Calculated properties

r2SCAN meta-GGA run on KNaNiF6 (F-43m) (remark: doubtful: the cell and its end members may not have kept one structure) finished: K₂NiF₆–Na₂NiF₆ mixing energy (Fm-3m endmembers as reference) = 13.98 meV/atom